Computed values

At the PET-OMAD-S (machine-learned potential) level, Y2C3N6 [C2/m, No. 12] shows a formation energy of -0.88 eV per atom.